With r²SCAN, we obtain for Hg2Zn4Se3Te3 (space group P3m1, No. 156) (remark: doubtful) a Tr(κ_L)/3 at room temperature of 1.319 W m⁻¹ K⁻¹, a phonon thermal conductivity κ_ph in the plane normal to c at room temperature of 1.665 W m⁻¹ K⁻¹, a lattice thermal conductivity parallel to c (300 K) of 0.627 W m⁻¹ K⁻¹ and an isotopically pure lattice thermal conductivity κ_pure at room temperature, averaged over x, y and z of 1.336 W m⁻¹ K⁻¹.
With LDA, we obtain for CsNaO (space group P4/nmm, No. 129) (remark: doubtful: it relaxed to a cell whose proportions differ from the given one's by over 8%; without LO-TO splitting) a highest-frequency Γ mode without LO–TO splitting of 338 cm^-1.
With r²SCAN, we obtain for Al3AsSb2 (space group P3m1) (-0.8% biaxial strain in the (0001) plane) a strain energy per atom of 1.480 meV atom⁻¹ and a direction-averaged in-plane stress σ_ip (positive for tension) of -1.097 GPa.
Calculations on MgPdO3 (space group R-3, No. 148) with HSE06 yield a computed bandgap of 3.39 eV.
Calculations on LiSr2AgO4 (space group P4/mmm) with GGA-PBEsol (remark: without LO-TO splitting) yield a highest-frequency Γ mode without LO–TO splitting of 581 cm^-1.
With HSE06, we obtain for Rb2Pt3Te4 (space group Fmmm) (on the lattice of Cs2Pt3Te4) a computed bandgap of 1.55 eV.
Calculations on BaAu2Ga (space group R-3m) with SCAN yield a ΔE_f of -0.72 eV per atom.
With HSE06, we obtain for Al2BP3 (space group P3m1) (at 6 GPa) a computed bandgap of 1.62 eV.